Relaxed structures from a DFT study of CH2OH adsorbed on Mo(110) precovered with 3.6 PF3 per nm²

They can include metastable forms and reference structures, such as a clean host or a free molecule. Learned potentials proposed many of the starting structures, and made any amorphous part.

A slab (CF12H3Mo64OP4), relaxed in rev-vdW-DF2 with the first 32 atoms held:
85
Lattice="10.9074 0 0 -3.6358 10.2836 0 0 0 22.5" pbc="T T F"
Mo 0 0 6
Mo 2.727 0 6
Mo 5.454 0 6
Mo 8.181 0 6
Mo -0.909 2.571 6
Mo 1.818 2.571 6
Mo 4.545 2.571 6
Mo 7.272 2.571 6
Mo -1.818 5.142 6
Mo 0.909 5.142 6
Mo 3.636 5.142 6
Mo 6.363 5.142 6
Mo -2.727 7.713 6
Mo 0 7.713 6
Mo 2.727 7.713 6
Mo 5.454 7.713 6
Mo 0.909 1.285 8.226
Mo 3.636 1.285 8.226
Mo 6.363 1.285 8.226
Mo 9.089 1.285 8.226
Mo 0 3.856 8.226
Mo 2.727 3.856 8.226
Mo 5.454 3.856 8.226
Mo 8.181 3.856 8.226
Mo -0.909 6.427 8.226
Mo 1.818 6.427 8.226
Mo 4.545 6.427 8.226
Mo 7.272 6.427 8.226
Mo -1.818 8.998 8.226
Mo 0.909 8.998 8.226
Mo 3.636 8.998 8.226
Mo 6.363 8.998 8.226
Mo 2.735 0.017 10.441
Mo -0.893 2.585 10.44
Mo 4.53 2.557 10.438
Mo 0.903 5.119 10.438
Mo 6.373 5.157 10.45
Mo 2.742 7.73 10.448
Mo 1.81 2.573 10.471
Mo 7.275 2.579 10.489
Mo -1.813 5.136 10.483
Mo 3.645 5.149 10.478
Mo -0.002 7.711 10.488
Mo 5.461 7.709 10.47
Mo 8.17 7.703 10.462
Mo 1.818 10.281 10.463
Mo 4.535 10.265 10.454
Mo 7.267 10.277 10.489
Mo 0.951 1.308 12.646
Mo 3.661 1.252 12.594
Mo 6.334 1.27 12.616
Mo 9.047 1.264 12.642
Mo 2.739 3.809 12.648
Mo 8.189 3.841 12.625
Mo -0.886 6.408 12.607
Mo 4.545 6.423 12.617
Mo 7.256 6.43 12.623
Mo 1.854 6.471 12.634
Mo 0.902 9.021 12.624
Mo 3.631 9.002 12.584
Mo 6.362 9.003 12.632
Mo 0.011 3.865 12.672
Mo 5.432 3.861 12.654
Mo -1.85 8.979 12.677
C 1.216 3.022 14.435
P -2.12 7.929 14.723
P 8.968 0.627 14.893
H 1.116 1.997 14.87
H 2.167 3.44 14.854
O 0.079 3.809 14.894
P 5.938 3.825 14.939
P 2.106 7.015 14.877
F 7.462 6.988 15.054
F -1.112 6.722 15.234
H 0.411 4.636 15.316
F 5.857 9.431 15.315
F 7.489 3.843 15.404
F 3.516 7.305 15.573
F 1.358 8.25 15.579
F 7.604 0.515 15.709
F 5.49 2.623 15.878
F 5.476 4.989 15.915
F 9.787 1.39 16.022
F 1.625 5.923 15.991
F -2.136 8.662 16.132

A slab (CF12H3Mo64OP4), relaxed in rev-vdW-DF2 with the first 32 atoms held:
85
Lattice="10.9074 0 0 -3.6358 10.2836 0 0 0 22.5" pbc="T T F"
Mo 0 0 6
Mo 2.727 0 6
Mo 5.454 0 6
Mo 8.181 0 6
Mo -0.909 2.571 6
Mo 1.818 2.571 6
Mo 4.545 2.571 6
Mo 7.272 2.571 6
Mo -1.818 5.142 6
Mo 0.909 5.142 6
Mo 3.636 5.142 6
Mo 6.363 5.142 6
Mo -2.727 7.713 6
Mo 0 7.713 6
Mo 2.727 7.713 6
Mo 5.454 7.713 6
Mo 0.909 1.285 8.226
Mo 3.636 1.285 8.226
Mo 6.363 1.285 8.226
Mo 9.089 1.285 8.226
Mo 0 3.856 8.226
Mo 2.727 3.856 8.226
Mo 5.454 3.856 8.226
Mo 8.181 3.856 8.226
Mo -0.909 6.427 8.226
Mo 1.818 6.427 8.226
Mo 4.545 6.427 8.226
Mo 7.272 6.427 8.226
Mo -1.818 8.998 8.226
Mo 0.909 8.998 8.226
Mo 3.636 8.998 8.226
Mo 6.363 8.998 8.226
Mo 5.458 0.018 10.444
Mo -0.882 2.583 10.44
Mo 1.807 2.566 10.423
Mo -2.724 7.733 10.447
Mo -0.005 7.695 10.439
Mo 2.727 0.017 10.485
Mo 4.535 2.577 10.48
Mo 7.278 2.565 10.478
Mo 0.916 5.141 10.473
Mo 6.352 5.123 10.453
Mo 9.081 5.142 10.474
Mo 3.642 5.163 10.455
Mo 2.723 7.715 10.481
Mo 5.451 7.704 10.465
Mo 4.538 10.256 10.464
Mo 7.266 10.279 10.498
Mo 3.629 1.283 12.6
Mo 6.332 1.286 12.622
Mo 9.058 1.279 12.644
Mo 0.012 3.833 12.601
Mo 5.449 3.848 12.593
Mo 8.195 3.849 12.617
Mo -0.913 6.417 12.597
Mo 1.806 6.437 12.636
Mo 4.527 6.446 12.621
Mo 7.248 6.378 12.64
Mo -1.85 8.942 12.629
Mo 0.883 8.992 12.648
Mo 3.671 8.978 12.6
Mo 0.887 1.331 12.678
Mo 2.718 3.879 12.661
Mo 6.386 9.013 12.686
C -2.991 9.529 14.492
O 0.787 0.688 14.79
H 6.881 9.265 14.843
P 8.343 1.264 14.865
P 6.992 6.02 14.944
P 3.018 3.885 14.99
P 0.729 9.07 14.982
F 6.753 1.483 15.188
H -2.338 8.957 15.175
H 1.581 0.848 15.344
F 4.447 3.584 15.639
F 7.152 4.574 15.597
F 3.619 0.028 15.716
F 5.618 6.381 15.684
F -0.051 7.941 15.795
F 4.845 10.257 15.794
F 8.866 2.302 15.943
F 2.212 2.859 15.925
F 2.708 5.18 15.858
F 2.011 9.108 15.916
F 7.933 6.777 15.987

A slab (CF12H3Mo64OP4), relaxed in rev-vdW-DF2 with the first 32 atoms held:
85
Lattice="10.9074 0 0 -3.6358 10.2836 0 0 0 22.5" pbc="T T F"
Mo 0 0 6
Mo 2.727 0 6
Mo 5.454 0 6
Mo 8.181 0 6
Mo -0.909 2.571 6
Mo 1.818 2.571 6
Mo 4.545 2.571 6
Mo 7.272 2.571 6
Mo -1.818 5.142 6
Mo 0.909 5.142 6
Mo 3.636 5.142 6
Mo 6.363 5.142 6
Mo -2.727 7.713 6
Mo 0 7.713 6
Mo 2.727 7.713 6
Mo 5.454 7.713 6
Mo 0.909 1.285 8.226
Mo 3.636 1.285 8.226
Mo 6.363 1.285 8.226
Mo 9.089 1.285 8.226
Mo 0 3.856 8.226
Mo 2.727 3.856 8.226
Mo 5.454 3.856 8.226
Mo 8.181 3.856 8.226
Mo -0.909 6.427 8.226
Mo 1.818 6.427 8.226
Mo 4.545 6.427 8.226
Mo 7.272 6.427 8.226
Mo -1.818 8.998 8.226
Mo 0.909 8.998 8.226
Mo 3.636 8.998 8.226
Mo 6.363 8.998 8.226
Mo 5.451 0.02 10.442
Mo -0.879 2.583 10.446
Mo 1.81 2.566 10.438
Mo 3.656 5.158 10.447
Mo -2.726 7.729 10.446
Mo -0.01 7.698 10.436
Mo 2.726 0.018 10.479
Mo 4.535 2.577 10.482
Mo 7.273 2.567 10.482
Mo 0.919 5.136 10.475
Mo 6.354 5.126 10.454
Mo 9.084 5.141 10.475
Mo 2.717 7.717 10.475
Mo 5.452 7.708 10.462
Mo 4.535 10.261 10.463
Mo 7.266 10.279 10.499
Mo 3.623 1.268 12.607
Mo 6.327 1.273 12.624
Mo 9.067 1.298 12.643
Mo 0.002 3.834 12.621
Mo 2.741 3.861 12.649
Mo 5.451 3.857 12.647
Mo 8.189 3.862 12.605
Mo -0.922 6.423 12.588
Mo 4.528 6.448 12.608
Mo 1.817 6.451 12.608
Mo -1.866 8.921 12.642
Mo 0.866 8.991 12.65
Mo 3.668 8.978 12.589
Mo 0.902 1.295 12.675
Mo 7.231 6.353 12.668
Mo 6.379 9.013 12.675
C -3.019 9.462 14.507
O 0.815 0.62 14.805
P 8.315 1.435 14.842
P 6.543 5.7 14.789
H 6.83 9.247 14.829
P 2.043 3.989 14.867
P 0.742 8.918 14.984
F 6.687 1.39 15.104
F 5.872 4.203 15.065
F 0.431 3.982 15.178
H -2.41 8.865 15.211
H 1.63 0.734 15.339
F 5.364 6.461 15.583
F 0.011 7.716 15.741
F 8.565 2.688 15.787
F 2.37 5.194 15.848
F -0.042 10.086 15.795
F 8.638 0.326 15.939
F 2.359 2.82 15.92
F 2.034 8.954 15.906
F 7.519 5.621 16.046

A slab (CF12H3Mo64OP4), relaxed in rev-vdW-DF2 with the first 32 atoms held:
85
Lattice="10.9074 0 0 -3.6358 10.2836 0 0 0 22.5" pbc="T T F"
Mo 0 0 6
Mo 2.727 0 6
Mo 5.454 0 6
Mo 8.181 0 6
Mo -0.909 2.571 6
Mo 1.818 2.571 6
Mo 4.545 2.571 6
Mo 7.272 2.571 6
Mo -1.818 5.142 6
Mo 0.909 5.142 6
Mo 3.636 5.142 6
Mo 6.363 5.142 6
Mo -2.727 7.713 6
Mo 0 7.713 6
Mo 2.727 7.713 6
Mo 5.454 7.713 6
Mo 0.909 1.285 8.226
Mo 3.636 1.285 8.226
Mo 6.363 1.285 8.226
Mo 9.089 1.285 8.226
Mo 0 3.856 8.226
Mo 2.727 3.856 8.226
Mo 5.454 3.856 8.226
Mo 8.181 3.856 8.226
Mo -0.909 6.427 8.226
Mo 1.818 6.427 8.226
Mo 4.545 6.427 8.226
Mo 7.272 6.427 8.226
Mo -1.818 8.998 8.226
Mo 0.909 8.998 8.226
Mo 3.636 8.998 8.226
Mo 6.363 8.998 8.226
Mo 5.452 0.02 10.443
Mo -0.878 2.583 10.446
Mo 1.81 2.566 10.438
Mo 3.656 5.157 10.446
Mo -2.726 7.729 10.446
Mo -0.01 7.698 10.436
Mo 2.726 0.017 10.479
Mo 4.535 2.577 10.483
Mo 7.273 2.567 10.482
Mo 0.919 5.136 10.475
Mo 6.354 5.126 10.453
Mo 9.084 5.141 10.475
Mo 2.717 7.717 10.476
Mo 5.452 7.708 10.462
Mo 4.536 10.261 10.463
Mo 7.266 10.279 10.499
Mo 3.622 1.267 12.608
Mo 6.326 1.274 12.623
Mo 9.066 1.297 12.641
Mo 0.001 3.835 12.62
Mo 2.741 3.86 12.65
Mo 5.451 3.859 12.648
Mo 8.189 3.861 12.604
Mo -0.922 6.423 12.587
Mo 4.529 6.448 12.607
Mo 1.819 6.451 12.609
Mo -1.867 8.922 12.642
Mo 3.669 8.976 12.589
Mo 0.902 1.295 12.674
Mo 7.228 6.353 12.67
Mo 0.866 8.991 12.65
Mo 6.379 9.012 12.676
C -3.019 9.462 14.508
O 0.811 0.62 14.805
P 8.314 1.406 14.842
P 6.581 5.686 14.801
H 6.832 9.244 14.833
P 2.044 3.99 14.868
P 0.742 8.914 14.985
F 6.684 1.385 15.102
F 5.869 4.206 15.067
F 0.432 3.99 15.181
H -2.407 8.867 15.21
H 1.624 0.738 15.342
F 5.459 6.471 15.645
F 0.016 7.707 15.739
F 8.585 2.636 15.809
F 2.377 5.191 15.85
F -0.045 10.077 15.797
F 8.614 0.271 15.919
F 2.356 2.818 15.92
F 2.035 8.953 15.906
F 7.595 5.547 16.021

A slab (CF12H3Mo64OP4), relaxed in rev-vdW-DF2 with the first 32 atoms held:
85
Lattice="10.9074 0 0 -3.6358 10.2836 0 0 0 22.5" pbc="T T F"
Mo 0 0 6
Mo 2.727 0 6
Mo 5.454 0 6
Mo 8.181 0 6
Mo -0.909 2.571 6
Mo 1.818 2.571 6
Mo 4.545 2.571 6
Mo 7.272 2.571 6
Mo -1.818 5.142 6
Mo 0.909 5.142 6
Mo 3.636 5.142 6
Mo 6.363 5.142 6
Mo -2.727 7.713 6
Mo 0 7.713 6
Mo 2.727 7.713 6
Mo 5.454 7.713 6
Mo 0.909 1.285 8.226
Mo 3.636 1.285 8.226
Mo 6.363 1.285 8.226
Mo 9.089 1.285 8.226
Mo 0 3.856 8.226
Mo 2.727 3.856 8.226
Mo 5.454 3.856 8.226
Mo 8.181 3.856 8.226
Mo -0.909 6.427 8.226
Mo 1.818 6.427 8.226
Mo 4.545 6.427 8.226
Mo 7.272 6.427 8.226
Mo -1.818 8.998 8.226
Mo 0.909 8.998 8.226
Mo 3.636 8.998 8.226
Mo 6.363 8.998 8.226
Mo 0.005 0.001 10.417
Mo 1.835 2.59 10.441
Mo 9.074 5.122 10.429
Mo 6.366 5.159 10.448
Mo -0.002 7.728 10.428
Mo 5.461 -0.001 10.479
Mo 8.182 0.001 10.496
Mo -0.899 2.563 10.476
Mo 4.544 2.559 10.468
Mo 7.272 2.582 10.463
Mo 0.901 5.143 10.477
Mo 3.642 5.141 10.477
Mo -2.722 7.718 10.483
Mo 2.716 7.708 10.473
Mo 5.436 7.695 10.462
Mo -0.906 10.281 10.482
Mo 0.914 1.267 12.649
Mo 3.606 1.289 12.605
Mo 9.094 1.313 12.62
Mo -0.012 3.872 12.6
Mo 2.696 3.865 12.625
Mo 8.174 3.861 12.601
Mo -0.91 6.434 12.644
Mo 1.818 6.434 12.579
Mo 4.529 6.445 12.639
Mo 7.288 6.386 12.606
Mo -1.808 8.989 12.636
Mo 3.65 9.062 12.648
Mo 6.352 1.25 12.681
Mo 5.46 3.792 12.658
Mo 6.332 8.94 12.666
Mo 0.893 9.015 12.653
C 2.729 9.991 14.514
H 6.3 0.795 14.814
P 4.611 3.532 14.809
P 5.958 8.005 14.755
O 1.375 9.446 14.786
P 0.243 1.468 14.881
P -0.595 6.582 14.952
F 4.671 6.94 14.999
F 3.08 4.059 15.138
F 9.546 1.39 15.21
H 3.433 9.576 15.255
H 1.436 8.67 15.384
F 4.35 2.099 15.499
F 6.983 7.026 15.52
F 0.92 6.665 15.563
F 0.485 2.789 15.734
F -1.098 7.852 15.785
F 0.673 0.443 16.012
F -1.109 5.479 15.965
F 5.257 4.206 16.092
F 5.583 8.844 16.068
